Formula	Symmetry	Functional	Result
Sr2TeBr2	R-3m	r2SCAN+rVV10	computed VBM–CBM gap 3.18 eV
In2Al3P4Sb	Imm2	PBEsol	computed minimum direct band gap 0.938 eV
GeIrF6	R-3	HSE06	computed VBM–CBM gap 0.00 eV
vanadium ruthenium nickel silicide (V2RuNi2Si4)	P3m1	PBEsol+DMFT	largest long-lived d-shell local moment in the paramagnetic state 0.675 Bohr magnetons; max. d-shell μ_inst 2.049 Bohr magnetons; m*/m_band 1.514